formula  symmetry  system  functional  remark  substitution energy E_sub [eV]
Ti2Hf3Ge3  P6_3/mcm  tin-for-germanium substitution (Sn_{Ge}), 1 in 12  DFT (PBEsol)  -  1.10
Bi2ZrHf3As2  P3m1  lead-for-arsenic substitution (Pb_{As}) (next to 6 Hf), 1 in 8  DFT (PBEsol)  -  2.83
Mn4V3Si  R-3m  tin-for-silicon substitution (Sn_{Si}), 1 in 4  r2SCAN+rVV10  doubtful: it includes the strain energy of another functional's geometry  2.49
Ag2Te2Se  P-1  chlorine-for-tellurium substitution (Cl_{Te}), 1 in 14  MS-B86bl  doubtful: it includes the strain energy of another functional's geometry  -0.59
2H beta-CuCNS  -  oxygen-for-nitrogen substitution (O_{N}), 1 in 8  DFT (r2SCAN)  -  0.55
Al7Ag2Y2Sr  R-3m  gallium-for-aluminum substitution (Ga_{Al}) (7-fold site), 1 in 28  hybrid DFT (HSE06)  doubtful: it includes the strain energy of another functional's geometry  -0.10
magnesium orthovanadate (Mg3V2O8)  Cmce  cobalt-for-vanadium substitution (Co_{V}), 1 in 4  DFT (PBEsol)  -  7.77
D024 Pd3Ti  P6_3/mmc  tungsten-for-palladium substitution (W_{Pd}) (site 2 of 2), 1 in 36  PET-OMat-S (machine-learned potential)  -  2.12
CoPdGe4  R-3m  Ir substituting for Co, 1 in 4  DFT (PBEsol)  -  -0.10
HgCd6Se3Te4  Imm2  antimony-for-tellurium substitution (Sb_{Te}) (site 1 of 4), 1 in 8  DFT (PBEsol)  -  1.54
Ga2Mo2C  P6_3/mmc  aluminum-for-molybdenum substitution (Al_{Mo}), 1 in 16  hybrid DFT (HSE06)  doubtful  1.00
moncheite (platinum ditelluride)  -  sodium-for-platinum substitution (Na_{Pt}), 1 in 9  DFT (r2SCAN)  doubtful: it relaxed to a cell whose proportions differ from the given one's by over 8%  1.14
Sr2TeI2  P-3m1  Se substituting for Te, 1 in 7  PET-OMat-S+D3(BJ) (machine-learned potential)  -  -0.57
Zn2CdBe3Te6  P3m1  bromine-for-tellurium substitution (Br_{Te}) (site 2 of 6), 1 in 24  DFT (PBEsol)  -  0.82
potassium dichloroiodate(I) (KICl2)  R-3m  selenium-for-iodine substitution (Se_{I}), 1 in 7  DFT (PBEsol)  -  1.61
Cr3Si-type triniobium aluminide  -  magnesium-for-niobium substitution (Mg_{Nb}), 1 in 24  PET-OMat-S (machine-learned potential)  -  0.53
InFeF3  Pm-3m  Hg substituting for In, 1 in 8  r2SCAN+rVV10  doubtful: the cells may be in different spin or electronic states, so their differences needn't come from the stated change  -0.76
Cu4Ca3  R-3  iron-for-copper substitution (Fe_{Cu}) (site 1 of 3), 1 in 16  hybrid DFT (HSE06)  doubtful: it includes the strain energy of another functional's geometry  1.39
YSrF5  C2/c  cadmium-for-yttrium substitution (Cd_{Y}), 1 in 4  DFT (PBEsol)  -  10.87
ReNaF6  Fm-3m  chromium-for-rhenium substitution (Cr_{Re}), 1 in 4  DFT (r2SCAN)  doubtful: the run may have ended in a false, metastable or unconverged electronic or spin state  -1.01
SnLi2GeS4  Cm  gallium-for-germanium substitution (Ga_{Ge}), 1 in 4  hybrid DFT (HSE06)  -  0.12
Cs2Sb2Al2O7  P-3m1  barium-for-cesium substitution (Ba_{Cs}), 1 in 6  DFT (r2SCAN)  -  -0.15
cadmium cyanamide (CdCN2)  R-3m  titanium-for-cadmium substitution (Ti_{Cd}), 1 in 16  hybrid DFT (HSE06)  -  -2.20
BaNi2Al9  P6/mmm  Sn substituting for Al (2-fold site), 1 in 18  MACE-MPA-0 (machine-learned potential)  -  0.91
SnSe2  -  P substituting for Se in a sheet, 1 in 24  DFT (r2SCAN)  -  2.23
PdLa  Pnma  gold-for-palladium substitution (Au_{Pd}), 1 in 16  r2SCAN+SOC  doubtful: it includes the strain energy of another functional's geometry  -0.16
Al2GaPt4Y  R-3m  silicon-for-gallium substitution (Si_{Ga}), 1 in 4  DFT (PBEsol)  doubtful  -0.13
LaFeSn3  I4mm  Co substituting for Fe, 1 in 5  AM05  doubtful: it includes the strain energy of another functional's geometry  -0.50
Al3FeSi2  Pbcn  zinc-for-silicon substitution (Zn_{Si}), 1 in 8  r2SCAN+rVV10  -  0.49
MnLaSiN  P4/nmm  vanadium-for-manganese substitution, 1 in 8  DFT (PBEsol)  -  0.23
Rb2CdPb  Cmcm  Sb substituting for Pb, 1 in 8  r2SCAN+rVV10  doubtful  -0.76
β-YDS  C2/m  platinum-for-silicon substitution (Pt_{Si}), 1 in 6  DFT (r2SCAN)  -  10.76